{"compound": "amorphous form of InGaZnO4", "system": "O atom (bonded to 2 In and 1 Ga at 1.88 to 2.16 Å), defect-free, melt-quenched sample 5", "method": "HSE06 on r2SCAN geometries", "remark": "such values missed their lab check; a learned potential made the glass", "¹⁷O QCC (C_Q) [MHz]": 4.46}